Computed values

formula  case  method  remark  result
perovskite NaTaO3  (111) film at 0% biaxial strain, space group P21/c  r2SCAN+rVV10  not checked against measurements; functionals give different space groups  strain energy with respect to the stress-free structure 1.7 meV per formula unit; mean biaxial stress (negative if compressive) -0.7 GPa
a-In–Ga–Zn–O with cation ratio In:Ga:Zn = 1:3:2  O atom (bonded to 2 Ga and 1 Zn; 4.00 Å from the defect) at interstitial H (charge +1; as a hydroxyl; nearest metals Ga at 2.3 Å, Ga at 2.4 Å, Zn at 2.5 Å, Zn at 2.9 Å and Ga at 3.1 Å)  HSE06 on r2SCAN geometries  such values missed their lab check; a learned potential made the glass; includes a lasting rearrangement of the glass  ¹⁷O NMR quadrupolar coupling parameter C_Q 5.73 MHz